DFT results

According to r2SCAN meta-GGA, CuGa(SO4)2 (C2/m) has a formation energy of -1.41 eV per atom.

At the r2SCAN meta-GGA level, SrNiAl4 (Cmcm, No. 63) shows an interband ε2 (0.5 eV) of 63, an interband ε2 (0.75 eV) of 53, an interband ε2 (1 eV) of 41, an interband ε2 (1.25 eV) of 32, an interband ε2 (1.5 eV) of 24 and an interband ε2 (2 eV) of 21.